HSE06 defect energies in mass action run on Al-doped 4H-SiC (10^18.95 cm⁻³) grown at 1900 °C with an anion share of 1 finished: log10 of the holes per cm³ = 17.78, log10 of the compensating charge per cm³ = 14.16, supersaturation = -0.798 eV